DFT results

[r2SCAN+rVV10] clean tungsten (110) surface, reaction Hf(NMe2)4 → Hf(NMe2)3* + NMe2* (Hf(NMe2)4 = tetrakis(dimethylamido)hafnium) at a full inhibitor layer of (diethylamino)trimethylsilane (bound by SiMe3(NEt2) → SiC7H18N* + ½ H2; 2.0 per nm²), supercell area of 1.48 nm² (remark: not checked against measurements; an unconfirmed saddle; other bonds change too; the inhibitors move aside, over an unknown barrier): E_TS relative to the separated reactants = 1.22 eV, activation barrier from the adsorbed state = 2.06 eV, ΔE_TS, inhibited minus uninhibited surface, each at its best site = 4.80 eV
[ωB97M-V/C-PCM//B3LYP-D4] the aqueous cleavage of the Si-N bond of Si(OH)3-NHBH2 (a cluster model of SiBN) by F⁻, 3 further explicit waters, etchant at 1 mol/L, associative path (remark: this method missed its lab check; the change with temperature is unreliable; ωB97M-V's Si-N barriers are far below those from measured etch rates): decadic logarithm of the Eyring–Polanyi rate per bond in s⁻¹ at 80 °C with etchant at 1 mol dm⁻³ = -1.3
[HSE06 (relaxed in HSE06) + transition-state theory with r2SCAN prefactors] H_i in amorphous In2O3, S5 (180-atom structural model) (remark: a learned potential made the glass; the activation energy is too high, to judge by measurements): log10(D [cm²/s]) (q = +1, T = 100 °C) = -18.4, log10(D [cm²/s]) (q = +1, T = 200 °C) = -14.7, log10(D [cm²/s]) (q = +1, T = 300 °C) = -12.3, log10(D [cm²/s]) (q = +1, T = 400 °C) = -10.6
[HSE] alpha-quartz GeO2 [P3121], interstitial As, with the pure elements as reservoirs (remark: a lower state may be missing; not checked against measurements): formation energy (E_F = E_g/2) = 2.45 eV, favoured charge state with the Fermi energy at the middle of the band gap = 1 e, E_f(q = +3, E_F = E_VBM) = -5.99 eV, E_f(q = +1, E_F = E_VBM) = -0.47 eV, E_f(q = -1, E_F = E_VBM) = 8.17 eV
[ωB97M-V//ωB97X-D3(BJ)] gaseous Si2⁻, anion of: disilicon: ground-state spin multiplicity (2S + 1) = 2
[RPBE//rev-vdW-DF2] an adlayer of NH on Sc/Si-terminated ScSi(010) (axes c < a < b), 1.16 nm² cell (remark: not checked against measurements; the surface itself rearranges; at best metastable in rev-vdW-DF2; may be far too high, as forms that rebuild the surface were set aside): integral formation energy per adsorbate at 13.8 nm⁻², NH3(g)/H2(g) references = 0.15 eV
[B3LYP-D4/C-PCM] fourth transition state in the aqueous cleavage of the Si-O bond of SiF3-OSO2OH (a cluster model of SiO2 in sulfuric acid) by water (helped by H3PO4), 3 further explicit waters, etchant at 1 mol/L, associative path; at this point: Si-O breaks: length of the Si–O bond to the leaving group = 2.920 angstrom, unsigned wavenumber of the imaginary mode = 48 1/cm
[r²SCAN] magnesium oxide, pair made of a Na-for-Mg substitution and a N-for-O substitution (Na_{Mg}–N_{O}), charge +3, C1 symmetry, local vibrational mode: the 2nd highest of 3, an asymmetric O-N-O stretch (remark: its lab check passed, but had no case like this): harmonic wavenumber ν̃ = 848 1/cm, harmonic frequency ω with nitrogen-15 substituted for the defect's nitrogen-14 atom = 834 1/cm
[transition-state theory on optB88-vdW//r2SCAN+rVV10] clean ruthenium (0001) surface, reaction [C2H3O2]* + HfCp2Cl2 → Cl* + [C2H3O2]Hf(C5H5)2Cl* (HfCp2Cl2 = dichlorobis(cyclopentadienyl)hafnium) at a full inhibitor layer of acetic acid (bound by AcOH → C2H3O2* + ½ H2; 7.6 per nm²), less one molecule per cell,, cell footprint 1.57 nm², gas pressure set to 10 Pa (remark: not checked against measurements; from a constrained structure, not a true saddle; with estimated vibrations): base-10 logarithm of the unimolecular rate constant from the adsorbed state in s⁻¹ at 250 °C = -6.7
[r2SCAN on HSE06 geometries] 4H-silicon carbide, interstitial Ti atom (Ti_{i}), 4H polytype, charge +1, spin 3/2, about C3v symmetry, nucleus: C with 4 Si at 1.88 to 1.89 Å, 5.0 Å from the atom with the most spin, mean of 3 alike (remark: in a test radical the isotropic part was over 25% off the all-electron value): isotropic ¹³C hyperfine coupling constant = 5.34 MHz, axial component b of the carbon-13 hyperfine tensor (A∥ = a + 2b) = 0.29 MHz
[scalar-relativistic CCSD(T)] an isolated pair of neutral K and Fe atoms, lowest electronic state found, relative to the separate atoms (remark: not checked against measurements): potential energy of interaction with the atoms 0.2 Å apart = 9373.0 eV, potential energy of interaction with the atoms 0.25 Å apart = 5849.9 eV, potential energy of interaction with the atoms 0.3 Å apart = 3799.4 eV, potential energy of interaction with the atoms 0.35 Å apart = 2544.6 eV, potential energy of interaction with the atoms 0.4 Å apart = 1769.2 eV, potential energy of interaction with the atoms 0.45 Å apart = 1277.7 eV
[a collision-limit estimate on ωB97M(2)//PBE0-D3(BJ)] gas-phase reaction AlH2Ph → AlH2 + Ph (remark: not checked against measurements): log10 of the upper limit to the high-pressure-limit rate constant (s⁻¹) at 200 °C = -25.5, log10 of the upper limit to the high-pressure-limit rate constant (s⁻¹) at 300 °C = -17.8, log10 of the upper limit to the high-pressure-limit rate constant (s⁻¹) at 400 °C = -12.5